Computed values

Compound & Space group & Method & Remark & Result \\
\hline
BaTi2InO6 & Cm & SevenNet-l3i5 (machine-learned potential) & without LO-TO splitting & highest Γ-point phonon frequency 822 cm^-1 \\
CdZnO2 & P3m1 & PBEsol & - & volume 13.9 Å^3/atom \\
Ag2CoSnS4 & No. 82 & PET-OMat-S (machine-learned potential) & - & Debye temperature derived from elastic moduli 239.4 K \\
Cd3BaO4 & No. 65 & r2SCAN & - & formation energy per atom -1.56 eV per atom \\